Calculated properties

* Ca<sub>2</sub>InN in Cmcm, C<sub>N</sub>, C doping level: 12.5%: PBE a-axis length 3.538 Å, cell parameter along the b axis 20.41 Å, unit-cell parameter c 5.026 Å, average bond length at the dopant site (6 nearest neighbors) 2.523 Å, per-atom volume change ΔV/V<sub>0</sub> 1.027 %
* MgMnSeTe in Pm, Cu<sub>Mn</sub>, 1 of 8 replaced: PBEsol a-axis length 6.851 Å, cell parameter along the b axis 3.964 Å, unit-cell parameter c 6.885 Å, average bond length at the dopant site (6 nearest neighbors) 2.599 Å, per-atom volume change ΔV/V<sub>0</sub> 0.675 %
* PtNiGe2 in Pmc21: PBE a-axis length 3.606 Å, cell parameter along the b axis 6.067 Å, unit-cell parameter c 5.583 Å, density ρ 10.85 g/cm^3, average nearest-neighbor distance ⟨d<sub>NN</sub>⟩ 2.424 Å, minimum nearest-neighbour distance 2.409 Å
* In2Al5P7 in Cm: PBE a-axis length 6.893 Å, cell parameter along the b axis 3.979 Å, unit-cell parameter c 22.91 Å
* Ga<sub>3</sub>P<sub>2</sub>As in Cmc2<sub>1</sub>: PBEsol a-axis length 3.885 Å, cell parameter along the b axis 20.17 Å, unit-cell parameter c 6.397 Å
* AuCuSn2 in P312: r2SCAN a-axis length 7.358 Å, unit-cell parameter c 5.327 Å, density ρ 9.931 g/cm^3, average nearest-neighbor distance ⟨d<sub>NN</sub>⟩ 2.668 Å, minimum nearest-neighbour distance 2.663 Å
* KMgSb in P63mc: PBEsol a-axis length 4.803 Å, unit-cell parameter c 11.65 Å, density ρ 2.642 g/cm^3, average nearest-neighbor distance ⟨d<sub>NN</sub>⟩ 3.038 Å, minimum nearest-neighbour distance 2.789 Å
* InGa3O6 in Cm: PBE a-axis length 12.80 Å, cell parameter along the b axis 3.173 Å, unit-cell parameter c 6.004 Å, conventional unit-cell parameter β 102.9 degrees